Computed values

## GaO (gallium monoxide) (Imm2), (110) face, 5.8 Å film
r2SCAN meta-GGA results
surface energy: 2.1 J/m2

## IrCo(10$\bar{1}$0) surface (P$\bar{3}$m1), 9.2 Å film
HISS results
remark: doubtful: it includes the strain energy of another functional's geometry
surface energy: 2.4 J/m2

## MgBe$_{2}$N$_{2}$(10$\bar{1}$1) surface (P$\bar{3}$m1), 9.1 Å film
PBEsol+D3 results
remark: doubtful: it includes the strain energy of another functional's geometry
surface energy: 2.0 J/m2

## neodymium ruthenium germanide NdRu2Ge2 (I4/mmm), (100) surface plane, 8.4 Å film
vdW-DF2 results
remark: doubtful: it includes the strain energy of another functional's geometry
surface energy: 1.4 J/m2

## Mg6PtAg2 (P-3m1), (10-11) surface, 14.7 Å film
mBEEF results
remark: doubtful: it includes the strain energy of another functional's geometry
surface energy: 0.8 J/m2

## ordered In$_{0.5}$Ga$_{0.5}$S(010) surface (P2$_{1}$/m), 11.0 Å film
r²SCAN+rVV10 results
surface energy: 0.4 J/m2

## MgYAl$_{4}$(10$\bar{1}$0) surface (P$\bar{3}$m1), 4.8 Å film
r²SCAN+rVV10+SOC results
remark: doubtful: it includes the strain energy of another functional's geometry
surface energy: 1.2 J/m2

## LaAuZn$_{2}$Ge(100) surface (I4mm), 6.3 Å film
AM05 results
remark: doubtful: it includes the strain energy of another functional's geometry
surface energy: 1.4 J/m2

## SrZnSb$_{2}$(100) surface (I4/mmm), 8.7 Å film
HISS results
remark: doubtful: it includes the strain energy of another functional's geometry
surface energy: 0.5 J/m2

## Sc$_{3}$Se$_{2}$S(001) surface (Immm), 22.8 Å film
r2SCAN meta-GGA results
surface energy: 0.8 J/m2

## NbNi$_{3}$(0001) surface (R$\bar{3}$m), 6.4 Å film
r2SCAN meta-GGA results
surface energy: 2.3 J/m2

## MgAg$_{3}$Ga$_{3}$(0001) surface (R$\bar{3}$), 10.4 Å film
DFT (PBEsol) results
surface energy: 1.0 J/m2

## Al$_{2}$BP$_{2}$As(100) surface (I$\bar{4}$m2), 7.3 Å film
r²SCAN+D4+SOC results
surface energy: 1.0 J/m2

## Fe$_{2}$Pt$_{3}$(010) surface (Fdd2), 9.7 Å film
MS-PBEl results
remark: doubtful: it includes the strain energy of another functional's geometry
surface energy: 1.9 J/m2

## NiGe (nickel germanide) (P4/nmm), (001) face, 9.6 Å film
r2SCAN meta-GGA results
surface energy: 1.4 J/m2

## Zr$_{2}$PdAl$_{3}$(10$\bar{1}$0) surface (P6$_{3}$/mmc), 13.9 Å film
HSEsol+SOC results
remark: doubtful: it includes the strain energy of another functional's geometry
surface energy: 1.9 J/m2

## TaMo$_{5}$(11$\bar{2}$0) surface (P$\bar{3}$m1), 6.7 Å film
EAM (force field) results
surface energy: 2.2 J/m2

## Cd2HgO3 (Imm2), (010) surface, 5.4 Å film
DFT (PBEsol) results
surface energy: 0.8 J/m2

## CaY$_{5}$Se$_{6}$(010) surface (C2/m), 18.1 Å film
BEEF-vdW results
remark: doubtful: it includes the strain energy of another functional's geometry
surface energy: 0.9 J/m2

## Ru$_{4}$Ni(001) surface (Immm), 19.6 Å film
r²SCAN+rVV10 results
surface energy: 3.2 J/m2

## Ta$_{2}$Ni$_{3}$(100) surface (P4/nmm), 9.4 Å film
PET-OMat-S (machine-learned potential) results
surface energy: 2.8 J/m2

## GdNiAl(10$\bar{1}$0) surface (P$\bar{6}$2m), 17.7 Å film
SevenNet-0 (machine-learned potential) results
surface energy: 1.1 J/m2

## LiBeN(001) surface (P2$_{1}$/c), 7.1 Å film
PBEsol+D3(BJ) results
remark: doubtful: it includes the strain energy of another functional's geometry
surface energy: 3.1 J/m2

## Ca$_{2}$Pt$_{2}$GaSn$_{3}$(010) surface (Cm), 8.7 Å film
PET-MAD-S 1.6 (machine-learned potential) results
surface energy: 1.0 J/m2